Simulation summary

Compound  Space group  System  Method  Result
TiSe2  R-3c  element: Mg  rev-vdW-DF2  average binding energy per Mg atom in the voids 1.90 eV; average Mg intercalation voltage 0.95 V; volume expansion upon Mg insertion 1.8 %; magnesium uptake in atoms per formula unit 0.070
Ti3Se7  P-1  element: Mg  r2SCAN+rVV10  average binding energy per Mg atom in the voids 3.83 eV; average Mg intercalation voltage 1.91 V; volume expansion upon Mg insertion 4.7 %; energy above competing phases after full Mg insertion 58 meV per atom